[r2SCAN] Zn15Au2Sc2 (R-3m, #166): width of hyperbolic range = 0.00 eV, mean interband ε2 from 800 to 2500 nm = 50
[r2SCAN] telluropalladinite (Pd9Te4): width of hyperbolic range = 0.00 eV, mean interband ε2 from 800 to 2500 nm = 50
[r2SCAN] Zr2Mo (Cmcm): width of hyperbolic range = 0.00 eV, mean interband ε2 from 800 to 2500 nm = 49
[r2SCAN] Ga4PtNi (P4/mmm, #123): width of hyperbolic range = 0.00 eV, mean interband ε2 from 800 to 2500 nm = 33
[r2SCAN] In3Pt2Sc3 (P-62m, #189): width of hyperbolic range = 0.00 eV, mean interband ε2 from 800 to 2500 nm = 37
[r2SCAN] SnZn3Pt4La2 (P-4m2, #115): width of hyperbolic range = 0.00 eV, mean interband ε2 from 800 to 2500 nm = 45
[r2SCAN] SnPd4Ba2Sb3 (P-4m2, #115): width of hyperbolic range = 0.00 eV, mean interband ε2 from 800 to 2500 nm = 27
[r2SCAN] Zn5RhSc6 (Cmmm, #65): width of hyperbolic range = 0.00 eV, mean interband ε2 from 800 to 2500 nm = 23